First-principles data

crystal & system & functional & internuclear distance of the scissile Ge–Ge bond to the leaving group [angstrom] & magnitude of the unstable-mode frequency [cm⁻¹] \\
\hline
third transition state in the aqueous cleavage of the Ge-Ge bond of Ge(OGeH3)2(GeH3)-GeH3 (a cluster model of germanium under its native oxide) by water & 3 further explicit waters, in pure water, associative path; at this point: H transfer & B3LYP-D4/C-PCM & 4.258 & 825 \\